transition-state theory on RPBE//r2SCAN+rVV10 predicts that the reaction O-H* + ReF6 → O-ReF5* + HF (first ligand exchange) on α-cristobalite SiO2(101) with 4.9 single silanols per nm² (1.63 nm² cell) (remark: r2SCAN+rVV10 missed its lab check on barriers) has a log10 of the number of barrier crossings per second per free site from the gas at 1 Torr, 100 °C of -18.8, a log10 of the number of barrier crossings per second per free site from the gas at 1 Torr, 200 °C of -14.9, a log10 of the number of barrier crossings per second per free site from the gas at 1 Torr, 300 °C of -12.3 and a log10 of the number of barrier crossings per second per free site from the gas at 1 Torr, 400 °C of -10.5. r2SCAN+rVV10 predicts that the reaction O-H* + TaF5 → O-TaF4* + HF (first ligand exchange) on hydroxylated α-Al2O3(0001), with 15.3 bridging OH per nm² (1.37 nm² cell) (remark: not checked against measurements) has a ΔE from infinitely separated reactants to infinitely separated products of -1.56 eV, a ΔE (separated reactants → adsorbed products, before desorption) of -2.32 eV and an energy required to desorb the gaseous product of 0.76 eV. HSE06 on r2SCAN geometries gives InAlP2 (P-4m2) with 6.25% of the P sites occupied by Te (1.4×10²¹ cm⁻³) (ordered alloy, periodic array of neutral dopants, at the undoped r2SCAN lattice, no spin-orbit coupling) (remark: this method missed its lab check; the sampled k-points may miss some valleys) a Fermi level with the valence band maximum set to zero of 2.582 eV, an optical effective mass of the conduction electrons of 0.408 m_0 and a bare free-carrier plasmon energy of 2.14 eV. transition-state theory on r2SCAN+rVV10 predicts that an adsorbed Au monomer at a type-B step (triangular microfacet) on Mg(0001) (remark: this method missed its lab check on barriers; the adatom is metastable, as it's lower once it enters or rearranges the surface) has a ledge-diffusion hop rate per path along the step bottom at 25 °C of 3.1e+06 s⁻¹, a ledge-diffusion hop rate per path along the step bottom at 100 °C of 4.2e+07 s⁻¹, a ledge-diffusion hop rate per path along the step bottom at 250 °C of 8.4e+08 s⁻¹ and a ledge-diffusion hop rate per path along the step bottom at 400 °C of 4.4e+09 s⁻¹. rev-vdW-DF2 gives a bilayer of GaSe-type GaInS2 (S-In-Ga-S from the bottom) on ZrS2 in AbC BaaB stacking (sites lettered from the bottom, anions in capitals, strained to a common lattice) (remark: not checked against measurements) a valence band maximum with respect to the top-surface vacuum level of -6.235 eV and a conduction-band minimum (CBM) measured from the upper-surface vacuum level of -5.123 eV. PBEsol gives Ta migration along the Ti-terminated Ir(111)/TiN(111) coincidence interface (matched at 16:13 surface cells, rotated by 13.9°, TiN strained by 0.8% and 0.8%) (remark: the same calculation in r2SCAN missed its lab check; an idealized interface; metastable, as the host can rebuild around the defect) an Em(Ta_Ir–V_Ir) along [-101] of 2.92 eV and an Em(Ta_Ir–V_Ir) along [1-21] of 2.92 eV. r2SCAN+rVV10 with HSE06 band edges gives Co_As in monoclinic As2Se3 (space group No. 14) (on the 4e site with 3 Se neighbours at a mean 2.42 Å) (remark: such peaks were too low in GaN; this method missed its lab check on levels) a peak photon energy emitted if electron capture by the 0 charge state is radiative of 1.07 eV. DD-r2SCAN predicts that the Sr_Hf–Ti_Hf complex in HfO2 (space group No. 29) (in its lowest form at each charge) (remark: the pair may not be bound; not checked against measurements) has a ΔV_rel (q = -4, EF = EV) of 19.9 Å3 and a relaxation volume of the defect with charge -4, electron chemical potential at the CBM of 12.6 Å3. RPBE//rev-vdW-DF2 gives cyclo[C(CHCH2)CCCHCH](ads) → cyclo[C(CHCH)CCCHCH](ads) + H(ads) over Al-terminated NiAl (100) (remark: not checked against measurements) a ΔE_rxn (species adsorbed separately) of -0.41 eV. LDA gives a (111) superlattice of perovskite CaTiO3 and CaHfO3 (2 and 2 cation planes in turn, stress-free, space group Pc, pseudocubic axes a ≤ b ≤ c) (remark: not checked against measurements) a cell length a of 3.844 Å, a b of 3.861 Å, a unit-cell edge length c of 3.861 Å, a Vf.u. of 57.27 Å3, an average bond angle at the anions bridging octahedra of 148.6 degrees and a largest cell-angle deviation Δθ_max from 90° of 1.7 degrees. RPBE//r2SCAN+rVV10 gives a neutral In atom on Si's site in clean Si(001)-2×1, calculated in a cell of four dimers (1.18 nm² cell) (remark: r2SCAN+rVV10 missed its lab check; may include the trapping of the dopant's carrier) an energy of the atom in the outermost layer relative to the ninth layer of -1.41 eV, an energy of the atom in the second layer relative to the ninth layer of -0.77 eV, an energy of the atom in the third layer between the dimer rows relative to the ninth layer of -0.54 eV, an E(layer 3, under a dimer row) − E(layer 9) of -0.67 eV, an E_seg, 9th → 4th layer, between dimer rows (negative if favorable) of -0.32 eV and a segregation energy to the 4th atomic layer from the 9th, under a dimer row (negative = energetically favored) of -0.04 eV. PBEsol on HSE06 geometries predicts that the La_Zr–H_i complex in ordered Hf0.5Zr0.5O2 (space group No. 7) (polar orthorhombic phase, Hf and Zr in alternate (001) planes, charge +1, spin 1/2, about C1 symmetry, nucleus: O with 1 O at 2.07 Å, 1 Hf at 2.08 Å, 1 Zr at 2.12 Å and 1 La at 2.31 Å, with the most spin) (remark: a lower, rearranged state exists) has an isotropic hyperfine parameter a for ¹⁷O of -39.2 MHz, a ¹⁷O anisotropic HFCC A_aniso (A∥ = A_iso + 2A_aniso) of -69.5 MHz, a quadrupolar coupling constant χ of oxygen-17 of -6.68 MHz and a spin density integrated over the atom's Voronoi cell of 0.434 electrons. HSE06 on r2SCAN geometries predicts that an O atom (bonded to 2 In and 1 Ga; 3.70 Å from the defect) at interstitial H (charge +1; as a hydroxyl; nearest metals Ga at 2.4 Å, Ga at 2.5 Å, Ga at 2.9 Å, In at 3.0 Å and Ga at 3.1 Å) in amorphous In-Ga-O with In:Ga = 1:5 (remark: such values missed their lab check; a learned potential made the glass; includes a lasting rearrangement of the glass) has a ¹⁷O QCC (C_Q) of 5.16 MHz. HSE06 on r2SCAN geometries gives a Ga atom (bonded to 4 O; 3.31 Å from the defect) at an O vacancy (charge +2; the missing O was bonded to 3 Ga; nearest metals Ga at 1.6 Å, Ga at 2.3 Å, Ga at 3.0 Å, Ga at 3.2 Å and Ga at 3.3 Å) in amorphous In-Ga-Zn oxide (In:Ga:Zn = 1:4:1) (remark: such values missed their lab check; a learned potential made the glass; includes a lasting rearrangement of the glass) a nuclear quadrupole coupling constant C_Q of ⁷¹Ga of 24.8 MHz. r2SCAN predicts that a Zn atom (bonded to 4 O; 3.78 Å from the defect) at an O vacancy (charge +2; the missing O was bonded to 1 In and 3 Zn; nearest metals Zn at 2.0 Å, Zn at 2.2 Å, Zn at 2.5 Å, In at 2.6 Å and In at 3.3 Å) in amorphous In-Zn-O with In:Zn = 1:5 (remark: such values missed their lab check; a learned potential made the glass; the sign means little, as η is near 1) has a nuclear quadrupole coupling constant C_Q of ⁶⁷Zn of -19.7 MHz and an EFG asymmetry parameter η of 0.95. r2SCAN+rVV10 on rev-vdW-DF2 geometries predicts that an ordered monolayer of the carboxylic acid C7H5F9O2 (R-COOH → RCOO* + ½ H2, R = 1H,1H,2H,2H-perfluorohexyl) on bare Co(0001) surface (remark: not checked against measurements; a small difference, which magnifies errors) has an incremental reaction energy per added molecule (2.72 → 3.17 nm⁻², negative if exothermic) of -2.3 eV and an incremental reaction energy per added molecule (3.17 → 3.81 nm⁻², negative if exothermic) of -1.6 eV.